Simulation summary

FrMnHP3O10 in C2 | r2SCAN+U | electrons per atom (filled shells, Mn 3d): 4.8 | band centre from the valence band top (filled shells, Mn 3d): -3.53 eV | electrons per atom (filled shells, H 1s): 0.4 | band centre from the valence band top (filled shells, H 1s): -8.01 eV | electrons per atom (filled shells, P 3p): 1.1 | band centre from the valence band top (filled shells, P 3p): -6.08 eV
EuLu2F8 in C2/m | DFT (r2SCAN) | mean Bader basin volume (Eu): 17.9 Å³ | mean Bader basin volume (Lu): 11.1 Å³ | mean Bader basin volume (F): 12.5 Å³
Ag3PTe4 in Pmn21 | r2SCAN+rVV10 | mean Bader basin volume (Ag): 24.7 Å³ | mean Bader basin volume (P): 21.0 Å³ | mean Bader basin volume (Te): 35.6 Å³
tetragonal BaMg4Ge3 in P4/mmm, tetragonal | DFT (r2SCAN) | interband ε2 (0.5 eV): 2.6 | interband ε2 (0.75 eV): 2.4 | interband ε2 (1 eV): 2.3 | interband ε2 (1.25 eV): 6.7 | interband ε2 (1.5 eV): 13 | interband ε2 (2 eV): 16